{"compound": "amorphous In-Ga-Zn oxide (In:Ga:Zn = 5:1:3)", "system": "H atom (of a hydroxyl; nearest O at 0.986 and 1.72 Å; its O has In at 2.25 Å (which has 3 O), In at 2.27 Å (6 O), In at 2.34 Å (6 O)) at interstitial H (charge -1; as a hydroxyl; nearest metals In at 2.3 Å, Zn at 2.5 Å, In at 2.5 Å, In at 2.7 Å and Zn at 3.0 Å)", "method": "r2SCAN meta-GGA", "remark": "such values missed their lab check, which had only other elements; a learned potential made the glass; metals trap two of the electrons, and in HSE06 such forms are almost never as stable as charge +1; includes a lasting rearrangement of the glass", "nuclear quadrupole coupling constant C_Q of ²H [MHz]": 0.231, "electric field gradient asymmetry parameter": 0.04}
{"compound": "amorphous In-Ga oxide (In:Ga = 1:1)", "system": "H atom (neighbours Ga at 1.56 Å (which has 3 O), In at 2.05 Å (5 O); nearest O at 2.37 and 2.46 Å) at an O vacancy holding one H (charge +1; as H on metal; the missing O was bonded to 2 In and 2 Ga; nearest metals Ga at 1.6 Å, In at 2.2 Å, In at 2.3 Å, Ga at 2.6 Å and Ga at 3.6 Å)", "method": "r2SCAN meta-GGA", "remark": "such values missed their lab check, which had only other elements; a learned potential made the glass", "nuclear quadrupole coupling constant C_Q of ²H [MHz]": 0.097, "electric field gradient asymmetry parameter": 0.12}
{"compound": "amorphous InGaO_x (In/Ga = 2/1)", "system": "H atom (neighbours Ga at 1.63 Å (which has 3 O), In at 1.95 Å (4 O); nearest O at 2.55 and 2.70 Å; H at 2.15 Å) at an O vacancy holding two H (charge 0; as two H on metals; the missing O was bonded to 2 In and 2 Ga; nearest metals Ga at 2.0 Å, Ga at 2.0 Å, In at 2.6 Å, In at 2.6 Å and Ga at 3.5 Å)", "method": "HSE06 on r²SCAN geometries", "remark": "such values missed their lab check, which had only other elements; a learned potential made the glass", "nuclear quadrupole coupling constant C_Q of ²H [MHz]": 0.074, "electric field gradient asymmetry parameter": 0.28}
{"compound": "amorphous InGaO_x (In/Ga = 1/5)", "system": "H atom (of a hydroxyl; nearest O at 1.005 and 1.54 Å; its O has Ga at 1.91 Å (which has 4 O), Ga at 2.03 Å (5 O)) at interstitial H (charge -1; as a hydroxyl; nearest metals Ga at 2.5 Å, Ga at 2.5 Å, Ga at 2.6 Å, Ga at 2.6 Å and Ga at 2.9 Å)", "method": "r2SCAN meta-GGA", "remark": "such values missed their lab check, which had only other elements; a learned potential made the glass; metals trap two of the electrons, and in HSE06 such forms are almost never as stable as charge +1; includes a lasting rearrangement of the glass", "nuclear quadrupole coupling constant C_Q of ²H [MHz]": 0.176, "electric field gradient asymmetry parameter": 0.13}
{"compound": "amorphous GaZnO_x (Ga/Zn = 2/1)", "system": "H atom (neighbours Ga at 1.61 Å (which has 3 O), Ga at 1.95 Å (4 O); nearest O at 2.58 and 2.63 Å) at an O vacancy holding one H (charge +1; as H on metal; the missing O was bonded to 3 Ga; nearest metals Ga at 1.7 Å, Ga at 2.1 Å, Ga at 3.0 Å, Ga at 3.0 Å and Zn at 3.1 Å)", "method": "r2SCAN meta-GGA", "remark": "such values missed their lab check, which had only other elements; a learned potential made the glass", "nuclear quadrupole coupling constant C_Q of ²H [MHz]": 0.065, "electric field gradient asymmetry parameter": 0.29}
{"compound": "amorphous InZnO_x (In/Zn = 1/5)", "system": "H atom (of a hydroxyl; nearest O at 1.022 and 1.56 Å; its O has Zn at 1.99 Å (which has 4 O), Zn at 2.07 Å (4 O), In at 2.17 Å (5 O)) at interstitial H (charge +1; as a hydroxyl; nearest metals Zn at 2.4 Å, Zn at 2.5 Å, Zn at 2.5 Å, Zn at 2.6 Å and In at 2.7 Å)", "method": "HSE06 on r²SCAN geometries", "remark": "such values missed their lab check, which had only other elements; a learned potential made the glass", "nuclear quadrupole coupling constant C_Q of ²H [MHz]": 0.146, "electric field gradient asymmetry parameter": 0.04}
{"compound": "amorphous Ga-Zn oxide (Ga:Zn = 1:1)", "system": "H atom (of a hydroxyl; nearest O at 0.968 and 2.42 Å; its O has Zn at 1.94 Å (which has 4 O), Zn at 2.08 Å (4 O), Zn at 2.20 Å (4 O)) at interstitial H (charge +1; as a hydroxyl; nearest metals Zn at 2.3 Å, Zn at 2.4 Å, Zn at 2.4 Å, Zn at 2.6 Å and Ga at 3.6 Å)", "method": "LAK on r²SCAN geometries", "remark": "such values missed their lab check, which had only other elements; a learned potential made the glass", "nuclear quadrupole coupling constant C_Q of ²H [MHz]": 0.295, "electric field gradient asymmetry parameter": 0.05}
{"compound": "amorphous In-Ga-Zn oxide (In:Ga:Zn = 1:1:2)", "system": "H atom (of a hydroxyl; nearest O at 0.980 and 1.81 Å; its O has Zn at 2.00 Å (which has 4 O), Zn at 2.05 Å (3 O), Zn at 2.05 Å (6 O)) at interstitial H (charge -1; as a hydroxyl; nearest metals Zn at 2.5 Å, Zn at 2.5 Å, Zn at 2.7 Å, Ga at 2.8 Å and In at 3.1 Å)", "method": "HSE06 on r²SCAN geometries", "remark": "such values missed their lab check, which had only other elements; a learned potential made the glass; it may ionize in a larger cell; metals trap two of the electrons, and in HSE06 such forms are almost never as stable as charge +1; includes a lasting rearrangement of the glass", "nuclear quadrupole coupling constant C_Q of ²H [MHz]": 0.250, "electric field gradient asymmetry parameter": 0.05}
{"compound": "amorphous oxide with a metal composition of In:Ga:Zn = 5:1:6", "system": "H atom (neighbours Zn at 1.58 Å (which has 3 O); nearest O at 2.62 and 2.66 Å) at interstitial H (charge -1; as H on metal; nearest metals Zn at 1.6 Å, In at 2.6 Å, Zn at 2.7 Å, Ga at 3.1 Å and Zn at 3.1 Å)", "method": "r2SCAN meta-GGA", "remark": "such values missed their lab check, which had only other elements; a learned potential made the glass; usually not the lowest form at this charge; includes a lasting rearrangement of the glass", "nuclear quadrupole coupling constant C_Q of ²H [MHz]": 0.061, "electric field gradient asymmetry parameter": 0.14}
{"compound": "amorphous In-Ga-Zn oxide (In:Ga:Zn = 2:1:2)", "system": "H atom (neighbours Ga at 1.56 Å (which has 4 O), Ga at 1.86 Å (4 O); nearest O at 2.24 and 2.51 Å) at an O vacancy with one H 2.9 Å away (charge -1; as H on metal; the missing O was bonded to 2 Ga and 1 Zn; the metals nearest to the vacant site are In at 2.1 Å, In at 2.1 Å, Zn at 2.2 Å, Zn at 3.3 Å and Ga at 3.4 Å)", "method": "HSE06 on r²SCAN geometries", "remark": "such values missed their lab check, which had only other elements; a learned potential made the glass; it may ionize in a larger cell; metals trap two of the electrons, and in HSE06 such forms are almost never as stable as charge +1; includes a lasting rearrangement of the glass", "nuclear quadrupole coupling constant C_Q of ²H [MHz]": 0.084, "electric field gradient asymmetry parameter": 0.26}
{"compound": "amorphous GaZnO_x (Ga/Zn = 5/1)", "system": "H atom (neighbours Ga at 1.60 Å (which has 3 O), Ga at 1.77 Å (4 O); nearest O at 2.39 and 2.66 Å) at an O vacancy holding one H (charge +1; as H on metal; the missing O was bonded to 3 Ga; nearest metals Ga at 1.9 Å, Ga at 2.0 Å, Ga at 2.3 Å, Ga at 3.4 Å and Ga at 3.4 Å)", "method": "LAK on r²SCAN geometries", "remark": "such values missed their lab check, which had only other elements; a learned potential made the glass", "nuclear quadrupole coupling constant C_Q of ²H [MHz]": 0.109, "electric field gradient asymmetry parameter": 0.08}
{"compound": "amorphous InGaO_x (In/Ga = 3/1)", "system": "H atom (of a hydroxyl; nearest O at 0.991 and 1.64 Å; its O has Ga at 1.88 Å (which has 5 O), In at 2.16 Å (6 O), In at 2.63 Å (6 O)) at interstitial H (charge -1; as a hydroxyl; nearest metals Ga at 2.3 Å, Ga at 2.4 Å, In at 2.8 Å, In at 3.0 Å and In at 3.1 Å)", "method": "LAK on r²SCAN geometries", "remark": "such values missed their lab check, which had only other elements; a learned potential made the glass; it may ionize in a larger cell; metals trap two of the electrons, and in HSE06 such forms are almost never as stable as charge +1", "nuclear quadrupole coupling constant C_Q of ²H [MHz]": 0.206, "electric field gradient asymmetry parameter": 0.10}
{"compound": "amorphous oxide with a metal composition of In:Ga:Zn = 1:2:1", "system": "H atom (neighbours Zn at 1.68 Å (which has 3 O), In at 1.98 Å (5 O); nearest O at 2.80 and 2.84 Å) at an O vacancy holding one H (charge -1; as H on metal; the missing O was bonded to 2 In, 1 Ga and 1 Zn; nearest metals Zn at 1.9 Å, In at 2.3 Å, In at 2.3 Å, Ga at 2.5 Å and In at 3.4 Å)", "method": "r2SCAN meta-GGA", "remark": "such values missed their lab check, which had only other elements; a learned potential made the glass; it may ionize in a larger cell; metals trap two of the electrons, and in HSE06 such forms are almost never as stable as charge +1", "nuclear quadrupole coupling constant C_Q of ²H [MHz]": 0.048, "electric field gradient asymmetry parameter": 0.64}
{"compound": "amorphous oxide with a metal composition of In:Ga:Zn = 3:2:1", "system": "H atom (of a hydroxyl; nearest O at 0.972 and 2.31 Å; its O has Ga at 1.91 Å (which has 4 O), In at 2.34 Å (6 O)) at an O vacancy holding two H (charge +2; as one H on metal and a hydroxyl; the missing O was bonded to 2 In and 1 Ga; nearest metals In at 2.0 Å, In at 2.1 Å, Ga at 2.8 Å, Ga at 3.0 Å and Ga at 3.4 Å)", "method": "HSE06 on r²SCAN geometries", "remark": "such values missed their lab check, which had only other elements; a learned potential made the glass", "nuclear quadrupole coupling constant C_Q of ²H [MHz]": 0.284, "electric field gradient asymmetry parameter": 0.06}
{"compound": "amorphous GaZnO_x (Ga/Zn = 1/5)", "system": "H atom (of a hydroxyl; nearest O at 0.965 and 2.69 Å; its O has Zn at 2.05 Å (which has 4 O), Zn at 2.13 Å (4 O), Zn at 2.47 Å (5 O)) at interstitial H (charge -1; as a hydroxyl; nearest metals Zn at 2.4 Å, Zn at 2.6 Å, Zn at 2.7 Å, Zn at 2.7 Å and Zn at 2.7 Å)", "method": "LAK on r²SCAN geometries", "remark": "such values missed their lab check, which had only other elements; a learned potential made the glass; metals trap two of the electrons, and in HSE06 such forms are almost never as stable as charge +1; includes a lasting rearrangement of the glass", "nuclear quadrupole coupling constant C_Q of ²H [MHz]": 0.309, "electric field gradient asymmetry parameter": 0.02}
{"compound": "amorphous oxide with a metal composition of In:Ga:Zn = 2:3:1", "system": "H atom (of a hydroxyl; nearest O at 0.970 and 2.73 Å; its O has Ga at 1.90 Å (which has 4 O), In at 2.25 Å (6 O), Zn at 2.25 Å (5 O)) at an O vacancy holding two H (charge +2; as one H on metal and a hydroxyl; the missing O was bonded to 1 In, 2 Ga and 1 Zn; nearest metals Ga at 1.8 Å, Ga at 2.3 Å, In at 2.4 Å, Zn at 2.8 Å and Ga at 3.4 Å)", "method": "r2SCAN meta-GGA", "remark": "such values missed their lab check, which had only other elements; a learned potential made the glass", "nuclear quadrupole coupling constant C_Q of ²H [MHz]": 0.289, "electric field gradient asymmetry parameter": 0.02}
{"compound": "amorphous oxide with a metal composition of In:Ga:Zn = 2:1:3", "system": "H atom (neighbours Zn at 1.87 Å (which has 4 O), In at 1.88 Å (5 O), Zn at 2.08 Å (4 O), Zn at 2.17 Å (4 O); nearest O at 2.35 and 2.40 Å) at interstitial H (charge -1; as H on metal; nearest metals Zn at 1.9 Å, In at 1.9 Å, Zn at 2.1 Å, Zn at 2.2 Å and In at 3.4 Å)", "method": "r2SCAN meta-GGA", "remark": "such values missed their lab check, which had only other elements; a learned potential made the glass; usually not the lowest form at this charge; includes a lasting rearrangement of the glass", "nuclear quadrupole coupling constant C_Q of ²H [MHz]": -0.026, "electric field gradient asymmetry parameter": 0.75}
{"compound": "amorphous oxide with a metal composition of In:Ga:Zn = 1:3:6", "system": "H atom (neighbours Zn at 1.62 Å (which has 3 O), Zn at 1.73 Å (3 O); nearest O at 2.59 and 2.76 Å) at an O vacancy holding one H (charge -1; as H on metal; the missing O was bonded to 1 Ga and 3 Zn; nearest metals Zn at 1.9 Å, Zn at 2.0 Å, Ga at 2.1 Å, Zn at 2.7 Å and Ga at 2.8 Å)", "method": "LAK on r²SCAN geometries", "remark": "such values missed their lab check, which had only other elements; a learned potential made the glass; metals trap two of the electrons, and in HSE06 such forms are almost never as stable as charge +1", "nuclear quadrupole coupling constant C_Q of ²H [MHz]": 0.054, "electric field gradient asymmetry parameter": 0.76}
{"compound": "amorphous GaZnO_x (Ga/Zn = 1/2)", "system": "H atom (of a hydroxyl; nearest O at 0.973 and 2.35 Å; its O has Ga at 1.94 Å (which has 5 O), Ga at 2.03 Å (6 O), Zn at 2.10 Å (4 O)) at interstitial H (charge +1; as a hydroxyl; nearest metals Ga at 2.5 Å, Zn at 2.6 Å, Zn at 2.7 Å, Ga at 2.8 Å and Zn at 3.0 Å)", "method": "LAK on r²SCAN geometries", "remark": "such values missed their lab check, which had only other elements; a learned potential made the glass; includes a lasting rearrangement of the glass", "nuclear quadrupole coupling constant C_Q of ²H [MHz]": 0.274, "electric field gradient asymmetry parameter": 0.05}
{"compound": "amorphous InGaO_x (In/Ga = 1/2)", "system": "H atom (neighbours Ga at 1.60 Å (which has 3 O), In at 1.94 Å (5 O); nearest O at 2.62 and 2.62 Å) at an O vacancy holding one H (charge +1; as H on metal; the missing O was bonded to 1 In and 2 Ga; nearest metals Ga at 1.7 Å, In at 2.0 Å, Ga at 2.6 Å, Ga at 3.3 Å and In at 3.4 Å)", "method": "HSE06 on r²SCAN geometries", "remark": "such values missed their lab check, which had only other elements; a learned potential made the glass", "nuclear quadrupole coupling constant C_Q of ²H [MHz]": 0.100, "electric field gradient asymmetry parameter": 0.11}
{"compound": "amorphous InZnO_x (In/Zn = 2/1)", "system": "H atom (neighbours In at 1.84 Å (which has 4 O), In at 1.85 Å (4 O); nearest O at 2.55 and 2.58 Å) at an O vacancy holding two H (charge 0; as two H on metals; the missing O was bonded to 3 In and 1 Zn; nearest metals In at 2.0 Å, In at 2.1 Å, In at 2.4 Å, Zn at 2.7 Å and In at 3.3 Å)", "method": "LAK on r²SCAN geometries", "remark": "such values missed their lab check, which had only other elements; a learned potential made the glass", "nuclear quadrupole coupling constant C_Q of ²H [MHz]": 0.074, "electric field gradient asymmetry parameter": 0.08}
{"compound": "InGaZnO4 (amorphous, low density, 4.75 g/cm³)", "system": "H atom (neighbours Zn at 1.53 Å (which has 2 O); nearest O at 3.10 and 3.13 Å) at an O vacancy with one H 3.0 Å away (charge -1; as H on metal; the missing O was bonded to 2 In and 1 Zn; the metals nearest to the vacant site are In at 1.4 Å, In at 2.4 Å, Zn at 2.6 Å, Ga at 3.1 Å and In at 3.7 Å)", "method": "HSE06 on r²SCAN geometries", "remark": "such values missed their lab check, which had only other elements; a learned potential made the glass; metals trap two of the electrons, and in HSE06 such forms are almost never as stable as charge +1", "nuclear quadrupole coupling constant C_Q of ²H [MHz]": 0.074, "electric field gradient asymmetry parameter": 0.03}
{"compound": "amorphous oxide with a metal composition of In:Ga:Zn = 1:4:1", "system": "H atom (neighbours Zn at 1.72 Å (which has 4 O), Ga at 1.82 Å (4 O); nearest O at 2.52 and 2.63 Å) at an O vacancy holding one H (charge -1; as H on metal; the missing O was bonded to 1 In, 1 Ga and 1 Zn; nearest metals Zn at 2.2 Å, Ga at 2.2 Å, In at 2.5 Å, Ga at 2.8 Å and Zn at 3.1 Å)", "method": "r2SCAN meta-GGA", "remark": "such values missed their lab check, which had only other elements; a learned potential made the glass; it may ionize in a larger cell; metals trap two of the electrons, and in HSE06 such forms are almost never as stable as charge +1", "nuclear quadrupole coupling constant C_Q of ²H [MHz]": 0.061, "electric field gradient asymmetry parameter": 0.10}
{"compound": "amorphous form of Ga2O3", "system": "H atom (neighbours Ga at 1.52 Å (which has 4 O); nearest O at 2.39 and 2.53 Å) at an O vacancy with one H 2.5 Å away (charge -1; as H on metal; the missing O was bonded to 3 Ga; the metals nearest to the vacant site are Ga at 1.1 Å, Ga at 1.6 Å, Ga at 2.5 Å, Ga at 3.1 Å and Ga at 3.4 Å)", "method": "r2SCAN meta-GGA", "remark": "such values missed their lab check, which had only other elements; a learned potential made the glass; metals trap two of the electrons", "nuclear quadrupole coupling constant C_Q of ²H [MHz]": 0.083, "electric field gradient asymmetry parameter": 0.04}
{"compound": "amorphous oxide with a metal composition of In:Ga:Zn = 3:1:1", "system": "H atom (neighbours In at 1.83 Å (which has 4 O), In at 2.09 Å (4 O); nearest O at 2.42 and 2.53 Å) at an O vacancy holding one H (charge +1; as H on metal; the missing O was bonded to 3 In and 1 Zn; nearest metals In at 2.1 Å, In at 2.2 Å, Zn at 2.2 Å, In at 2.4 Å and Ga at 2.9 Å)", "method": "LAK on r²SCAN geometries", "remark": "such values missed their lab check, which had only other elements; a learned potential made the glass", "nuclear quadrupole coupling constant C_Q of ²H [MHz]": 0.042, "electric field gradient asymmetry parameter": 0.44}
{"compound": "amorphous In-Ga-Zn oxide (In:Ga:Zn = 4:1:1)", "system": "H atom (of a hydroxyl; nearest O at 0.984 and 1.89 Å; its O has In at 2.14 Å (which has 5 O), Zn at 2.21 Å (4 O), In at 2.27 Å (6 O)) at interstitial H (charge -1; as a hydroxyl; nearest metals In at 2.4 Å, Ga at 2.5 Å, In at 2.5 Å, In at 2.6 Å and Zn at 2.7 Å)", "method": "r2SCAN meta-GGA", "remark": "such values missed their lab check, which had only other elements; a learned potential made the glass; it may ionize in a larger cell; metals trap two of the electrons, and in HSE06 such forms are almost never as stable as charge +1; includes a lasting rearrangement of the glass", "nuclear quadrupole coupling constant C_Q of ²H [MHz]": 0.233, "electric field gradient asymmetry parameter": 0.06}